HSE06 predicts that Sr on Hf's site next to interstitial H in HfZrO4 (Pc) (an ordered alloy, in its lowest form at each charge) (remark: not checked against measurements) has a lowest principal value of the force dipole tensor at defect charge q = -3, Fermi level at the top of the valence band (positive when it dilates the crystal) of 13.0 eV, a second-largest principal value of the elastic dipole tensor Pij at q = -3 with the Fermi level at the valence band edge (positive sign for expansion) of 22.1 eV and a highest principal component of the elastic dipole tensor, P_max (charge state -3, Fermi level at the valence band maximum, positive for expansion of the host) of 35.2 eV.

DD-r²SCAN gives the F-vacancy pair (FO–VSi) in ZrSiO4 (I41/amd) (ground-state configuration in each charge state) (remark: the supercell may bias an open shell's anisotropy; not checked against measurements) an algebraically smallest eigenvalue of Pij, the elastic dipole tensor, in the 0 charge state (positive if the crystal expands) of -0.1 eV, an intermediate eigenvalue of the elastic dipole tensor in charge state 0 (positive for lattice expansion) of 3.7 eV and a largest principal value of the elastic dipole tensor in charge state 0 (positive for lattice expansion) of 8.0 eV.

r²SCAN predicts that the S-Si pair (SN–SiAl) in 2H-AlN (ground-state configuration in each charge state) (remark: not checked against measurements) has a lowest principal value of the force dipole tensor at defect charge q = +1, Fermi level at the top of the valence band (positive when it dilates the crystal) of 9.2 eV, a second-largest principal value of the elastic dipole tensor Pij at q = +1 with the Fermi level at the valence band edge (positive sign for expansion) of 11.2 eV and a highest principal component of the elastic dipole tensor, P_max (charge state +1, Fermi level at the valence band maximum, positive for expansion of the host) of 22.2 eV.

r²SCAN gives a Cd-on-Ga substitution (CdGa) in β-Ga2O3 (C2/m) (ground-state configuration in each charge state) (remark: the supercell may bias an open shell's anisotropy; not checked against measurements) a lowest principal value of the force dipole tensor at defect charge q = +1, Fermi level at the top of the valence band (positive when it dilates the crystal) of 6.9 eV, a second-largest principal value of the elastic dipole tensor Pij at q = +1 with the Fermi level at the valence band edge (positive sign for expansion) of 10.4 eV and a highest principal component of the elastic dipole tensor, P_max (charge state +1, Fermi level at the valence band maximum, positive for expansion of the host) of 11.5 eV.

PBEsol predicts that interstitial vanadium (V, which isn't a vacancy) in BN (F-43m) (in the lowest form on its migration path) (remark: a rival form or path lies close; not checked against measurements) has a lowest principal value of the force dipole tensor at defect charge q = +2, Fermi level at the top of the valence band (positive when it dilates the crystal) of 30.8 eV, a second-largest principal value of the elastic dipole tensor Pij at q = +2 with the Fermi level at the valence band edge (positive sign for expansion) of 52.1 eV and a highest principal component of the elastic dipole tensor, P_max (charge state +2, Fermi level at the valence band maximum, positive for expansion of the host) of 52.1 eV.

HSE06 predicts that a Pt-on-Ga substitution (PtGa) in CuAu-type In0.5Ga0.5As (atomically ordered alloy, global-minimum geometry for each charge state q) (remark: the spin is unsure; not checked against measurements) has a lowest principal value of the force dipole tensor at defect charge q = +1, Fermi level at the top of the valence band (positive when it dilates the crystal) of -6.1 eV, a second-largest principal value of the elastic dipole tensor Pij at q = +1 with the Fermi level at the valence band edge (positive sign for expansion) of -4.5 eV and a highest principal component of the elastic dipole tensor, P_max (charge state +1, Fermi level at the valence band maximum, positive for expansion of the host) of 7.7 eV.

r²SCAN predicts that C on O's site next to Zn on In's site in bixbyite In2O3 (Ia-3) (in its lowest form at each charge) (remark: not checked against measurements) has a lowest principal value of the force dipole tensor at defect charge q = +3, Fermi level at the top of the valence band (positive when it dilates the crystal) of 9.0 eV, a second-largest principal value of the elastic dipole tensor Pij at q = +3 with the Fermi level at the valence band edge (positive sign for expansion) of 10.7 eV and a highest principal component of the elastic dipole tensor, P_max (charge state +3, Fermi level at the valence band maximum, positive for expansion of the host) of 18.6 eV.

HSE06 gives the As-Be pair (AsGa–BeGa) in cubic GaAs (ground-state configuration in each charge state) an algebraically smallest eigenvalue of Pij, the elastic dipole tensor, in the 0 charge state (positive if the crystal expands) of -3.5 eV, an intermediate eigenvalue of the elastic dipole tensor in charge state 0 (positive for lattice expansion) of -3.2 eV and a largest principal value of the elastic dipole tensor in charge state 0 (positive for lattice expansion) of -2.0 eV.